Compound; Symmetry; Case; Functional; Remark; net spin moment [μ_B/atom]; lab value
Cr4Sn2CN; P-3m1; -; WC; -; 0.50; -
WTiV2O8 (tungsten titanium vanadium oxide); P2/m; uniaxial strain ∥ [001]: +1.5%; PBE; -; 0.28; -
Nb3ReS4Se4; P3m1; under an applied pressure of 4 GPa; LDA; -; 0.01; -
Tl4Fe3CoO8 (thallium iron cobalt oxide); P2; -; PBE+U; -; 0.06; -
HfMnSi2 (hafnium manganese silicide); Pmn2_1; -; PW91; -; 0.25; -
MnB4 (manganese boride); Immm; ferromagnetic configuration; PBE; -; 0.11; -
Co2Cu intermetallic; I4/mcm; -; r²SCAN; -; 1.24; -
Pt3Fe intermetallic; R-3m; -; optB86b-vdW; -; 0.87; Pt3Fe (disordered, Fm-3m): saturation moment per atom = 1 μB (disordered by plastic deformation, 24.9 at.% Fe)
BiMn2InO6 (bismuth manganese indium oxide); R3; -; HSE06; -; 0.80; -
MnFeCo2 intermetallic; I-4m2; lattice fixed to that of MnFePt2; PBE; -; 0.72; -
1T-VCl2; -; -; r²SCANh; not the ground state; 1.00; -
La2Mn2SnO9 (lanthanum manganese tin oxide); C2/m; -; r²SCAN; -; 0.43; -
La2NiTiO6 (lanthanum nickel titanium oxide); Fm-3m; -; rVV10+U; -; 0.20; -
K2CrO3; Cmce; -; r²SCAN; -; 0.00; -
Cr3Fe3Sn2 intermetallic; P-6m2; -; revTPSS; -; 0.89; -
MnS; R-3m; +0.8% biaxial strain in the (0001) plane; PBE; -; 0.00; -
Cu2CdSnO4 (copper cadmium tin oxide); P-3m1; -; PBE+U+D3(BJ); -; 0.00; -
SrMnBi2 intermetallic; P4/nmm; -; HSE06; -; 0.00; -
Co2NiCu; Imm2; -; vdW-DF-cx; -; 0.94; -
CoNi3 intermetallic; R-3m; under biaxial strain of +3% in the (0001) plane, other dimensions fixed; LDA; -; 0.83; unstrained Co0.25Ni0.75 (alloy, Fm-3m): saturation moment per atom = 0.89 μB
CoPdNi2 intermetallic; C2/m; -; PBEsol; -; 0.85; -
Nb3VO8 (niobium vanadium oxide); Cmmm; -; LAK; -; 0.33; -
Co2Pd intermetallic; P-3m1; under biaxial strain of +0.75% in the (0001) plane; LDA; -; 1.21; -
Fe5CoNi2B8 (iron cobalt nickel boride); Pm; -; WC; -; 0.23; -
NaVW2O8; P2/c; -; PBE+U; -; 0.00; -
Rb3K3MnO4 (rubidium potassium manganese oxide); P6_3mc; -; PBE+U; -; 0.00; -
AlBiFe2O6 (aluminum bismuth iron oxide); R3; uniaxial strain ∥ [0001]: +1.5%; SCAN; -; 0.00; -
LuSc3Mn4Si4; Pm; -; PBE; -; 0.01; -
Mn2Ir4HgGe; R-3m; -; PBEsol; -; 1.02; -
Cu2CoSn intermetallic; Fm-3m; -; WC; -; 0.23; -
CrFeBr6 (chromium iron bromide); -; atomically thin sheet, in-plane ε_xx = ε_yy = +1.6%; PBEsol; not the ground state; 1.00; -
AuNi3 intermetallic; R-3m; -; WC; -; 0.43; Ni0.75Au0.25 (alloy, Fm-3m): saturation moment per atom = 0.32 μB (quenched solid solution, from saturation magnetisation extrapolated to 0 K)